Calculations on CoGeOSe [Pca21] with r²SCAN yield a volume of 18.7 Å³ per atom.

Calculations on C8H12N2O3 [No. 4] with HSE yield a calculated band gap of 6.84 eV.

Calculations on BiInTe3 [No. 11] with r2SCAN+rVV10 yield a mean Bader basin volume (Bi) of 29.1 Å³, a mean Bader basin volume (In) of 24.0 Å³ and a mean Bader basin volume (Te) of 46.7 Å³.

With r²SCAN, we obtain for Ca3RhN3 [No. 63] an elastic constant (C11) of 188 GPa, an elastic constant (C12) of 69.4 GPa, an elastic constant (C13) of 43.5 GPa, an elastic constant (C22) of 154 GPa, an elastic constant (C23) of 37.7 GPa and an elastic constant (C33) of 221 GPa.